| compound | space group | method | result |
|---|---|---|---|
| Cd4ZnO5 | No. 36 | HSE | net magnetization 0.00 Bohr magnetons per atom |
| MgZnTeSe | P3m1 | DD-RSH-CAM with spin-orbit coupling | calculated DD-RSH-CAM minimum direct gap minus fundamental gap 0.00 eV |